Calculated properties

Formula & Space group & System & Functional & Remark & Result \\
\hline
NaMo3N4 & P-3m1 & - & r2SCAN & - & net magnetic moment μ 0.00 μB per atom \\
BaScHf2N4 & R-3m & - & r2SCAN & - & net magnetic moment μ 0.00 μB per atom \\
Cs2C12Te3 & P2/m & - & r2SCAN+rVV10 & - & ΔH_f -0.23 eV per atom \\
CoSbSe & Pmn21 & - & r2SCAN+rVV10 & - & net magnetic moment μ 0.00 μB per atom \\
Ag7InP8N16 & P-4 & (101) facet & r2SCAN & perhaps lowered by a distortion & E_surf 1.18 J m⁻² \\
GeO2 & Fddd & - & HSE06 & - & net magnetic moment μ 0.00 μB per atom \\
NbAg & P4/nmm & (001) surface & r2SCAN & - & work function φ 4.21 eV \\
PbNd6O4(PO4)4 & P-1 & - & HSE06 & 4f levels left out & calculated lowest direct bandgap 5.61 eV \\
RbBaScWO6 & F-43m & (100) facet & r2SCAN & - & E_surf 1.06 J m⁻² \\
B2 FeRh & Pm-3m & neutral Fe vacancy, Fe-rich & r2SCAN & - & formation energy 1.25 eV \\
Hf24Ti7OsO64 & Cm & - & r2SCAN & - & ΔH_f -3.57 eV per atom \\
NaGaTe2 & P1 & spin-restricted & r2SCAN & - & ΔH_f -0.66 eV per atom \\